DFT results

[r²SCAN+SOC] A15 V3Ge [Pm-3n]: DOS within ~0.2 eV of EF = 1.409 states/eV per atom
[TPSS] SrAlPt2Ga4 [Amm2]: DOS within ~0.2 eV of EF = 0.368 states/eV per atom
[DFT-LDA] trigonal ZrNb3C2P2 [P3m1, No. 156], at the lattice parameters of TiNb3C2P2: DOS within ~0.2 eV of EF = 0.237 states/eV per atom
[hybrid DFT (HSE06)] Mo4CuPt3 [Amm2]: DOS within ~0.2 eV of EF = 0.438 states/eV per atom
[DFT-LDA] hexagonal CaPtP [P63/mmc, No. 194]: DOS within ~0.2 eV of EF = 0.502 states/eV per atom
[TM] A15 Mo3Sn [Pm-3n, No. 223], -3% (001) biaxial strain, out-of-plane dimension fixed: DOS within ~0.2 eV of EF = 0.560 states/eV per atom
[AM05] tetragonal Mn2GaSi [P4/mmm, No. 123]: DOS within ~0.2 eV of EF = 0.672 states/eV per atom, mean Fermi velocity ⟨vF⟩ = 3.568 10⁵ m/s, DOS spin polarization near EF = -48.87 %, maximum local spin moment = 1.920 μ_B
[DFT-LDA] cubic Pd7Co [Fm-3m, No. 225]: DOS within ~0.2 eV of EF = 1.682 states/eV per atom, DOS spin polarization near EF = -37.31 %, maximum local spin moment = 2.044 μ_B
[GFN1-xTB (tight binding)] trigonal TiMoSSe3 [P3m1, No. 156], +1.6% (0001) biaxial strain, out-of-plane dimension fixed (remark: doubtful: it relaxed to a cell whose proportions differ from the given one's by over 8%): DOS within ~0.2 eV of EF = 0.650 states/eV per atom, strain-induced change in total energy = 4.835 meV/atom, avg. in-plane stress (+ = tension) = 2.332 GPa
[r²SCAN+D3(BJ)] orthorhombic Y2HfN [Immm, No. 71]: DOS within ~0.2 eV of EF = 0.682 states/eV per atom, mean Fermi velocity ⟨vF⟩ = 2.955 10⁵ m/s
[HSEsol] tetragonal MnPt8 [I4/mmm, No. 139]: DOS within ~0.2 eV of EF = 0.565 states/eV per atom, DOS spin polarization near EF = 6.68 %, maximum local spin moment = 4.278 μ_B
[AM05] tetragonal TiW2Ga [P4/mmm, No. 123]: DOS within ~0.2 eV of EF = 0.519 states/eV per atom, mean Fermi velocity ⟨vF⟩ = 4.934 10⁵ m/s
[r²SCAN+SOC] orthorhombic Au5Ag [Cmmm, No. 65], [010] axis strained uniaxially by +1%: DOS within ~0.2 eV of EF = 0.273 states/eV per atom
[DFT (PBEsol)] orthorhombic Ta3Al5 [Fmm2, No. 42] (remark: doubtful: the average over energy may be far from the value at the Fermi level itself, and can even change the other way): DOS within ~0.2 eV of EF = 0.628 states/eV per atom
[DFT (PBEsol)] D019 Fe3Ga [P63/mmc], +1.6% uniaxial strain along [0001], other dimensions held: DOS within ~0.2 eV of EF = 0.726 states/eV per atom, DOS spin polarization near EF = 0.35 %, maximum local spin moment = 2.225 μ_B, strain-induced change in total energy = 2.612 meV/atom, stress along the uniaxial loading direction (positive for tension) = 4.924 GPa; vs experimental value: unstrained Fe3Ga (Fm-3m): ordered moment 1.5 μB (for Fe, 298 K, site A)
[DFT (PBEsol)] cubic Ta3W5 [Im-3m, No. 229]: DOS within ~0.2 eV of EF = 0.476 states/eV per atom, shear modulus (VRH average) = 117.1 GPa, E_Hill = 308.4 GPa, second-order elastic constant C11 = 465.7 GPa, second-order elastic constant C12 = 188.8 GPa, second-order elastic constant C44 = 104.7 GPa
[hybrid DFT (HSE06)] tetragonal Ta2CrIr [P4/mmm, No. 123], pressurized to 16 GPa: DOS within ~0.2 eV of EF = 0.440 states/eV per atom, mean Fermi velocity ⟨vF⟩ = 4.597 10⁵ m/s
[hybrid DFT (HSE06)] tetragonal Ti2CuAl [P4/mmm, No. 123]: DOS within ~0.2 eV of EF = 0.927 states/eV per atom, mean Fermi velocity ⟨vF⟩ = 3.145 10⁵ m/s
[DFT-LDA] tetragonal MnFe2Ni [I4/mmm, No. 139] (remark: doubtful): DOS within ~0.2 eV of EF = 1.129 states/eV per atom, mean Fermi velocity ⟨vF⟩ = 2.429 10⁵ m/s, DOS spin polarization near EF = -21.17 %, maximum local spin moment = 1.847 μ_B
[vdW-DF2] hexagonal WPd3 [P63/mmc, No. 194]: DOS within ~0.2 eV of EF = 0.840 states/eV per atom
[WC] rhombohedral PdNiO2 [R-3m, No. 166]: DOS within ~0.2 eV of EF = 0.600 states/eV per atom, mean Fermi velocity ⟨vF⟩ = 3.114 10⁵ m/s
[optB86b-vdW] rhombohedral AgCuAl2 [R3m, No. 160]: DOS within ~0.2 eV of EF = 0.369 states/eV per atom
[r²SCAN-L] Ra2LaMoO6 [Fm-3m]: DOS within ~0.2 eV of EF = 0.438 states/eV per atom
[SCAN] orthorhombic AgCu2Al [Ama2, No. 40], at the lattice parameters of AgCu2Sn: DOS within ~0.2 eV of EF = 0.347 states/eV per atom